Computed values

[PBEsol ΔSCF on r2SCAN+rVV10 geometries] uncovered (111) face of copper, surface Cu atom (bonded to 9 Cu, and to C of the adsorbate; 0.1 Å above the adsorbate-free surface's top heavy atom; one of 3 alike) beside intact adsorbed ScCp3, coverage 1.14 per nm² (remark: its lab check passed, but had no case like this; partly dissociated, with a bond stretched by over 18%): core-level Cu 2p3/2 binding energy (from the Fermi level, calibrated to one measured line) = 932.70 eV, core-level Cu 2p3/2 binding-energy shift (relative to the substrate's own line) = -0.11 eV
[HSE06 ΔSCF on r2SCAN+rVV10 geometries] bare Cu2O(111), surface Cu atom (bonded to 2 O; 0.6 Å below the adsorbate-free surface's top heavy atom) beside reacted 1,3-dimethylimidazol-2-ylidene (turned into C5H8N2O (with O from the slab, with no bond to the surface)), coverage 0.81 per nm² (remark: its lab check passed, but had no case like this; another termination may be more stable; the surface is metastable, as it has a lower form; includes a rearrangement of the slab; its calibration, in a metal, may not carry over; other products may be lower; less sure for a transition metal in a compound): core-level Cu 2p3/2 binding energy (from the vacuum level of the adsorbate-free surface, calibrated to one measured line) = 937.67 eV